RPBE run on S at a Ni site of the [001] Σ5 (210) symmetric tilt grain boundary in C1 (CaF2-type) NiSi₂, Γ = 1/1.30 atoms/nm² (remark: not checked against measurements) finished: energy of the solute at its most stable segregation site minus that on a substitutional site in bulk NiSi₂ = -2.42 eV
DFT (r2SCAN) run on S substituting for Ni at the coincidence interface of Si-terminated NiSi2(111) with Ti-terminated TiN(111), substituting on the most open Ni site, one solute atom per 0.88 nm², matched at 7:12 surface cells, rotated by 10.9°, TiN strained by -2.8% and -2.8% (remark: not checked against measurements; an idealized interface, with no sites tried inside the TiN; the solute relaxes over 1 Å off that site) finished: segregation energy from substitutional solution in the NiSi₂ bulk (negative when the solute is bound) = -2.68 eV